r2SCAN+rVV10 gives tricarbonyl(trimethylenemethane)ruthenium adsorbed on a full inhibitor layer of butanal (bound by butanal → C4H8O*; 0.9 per nm²) on amorphous Si3N4 with 4.3 NH2 and 4.3 NH per nm² (1.16 nm² cell) (remark: one patch of a glass that a learned potential made; the slab has a lower form) a shortest C–H distance between the molecule and the surface (C in the molecule, H in the surface) of 2.40 angstrom, an elevation of the precursor's Ru above the highest non-hydrogen atom of the undisturbed layer of -1.6 angstrom and a net molecular charge in the adsorbed state (Bader partitioning) of -0.01 e.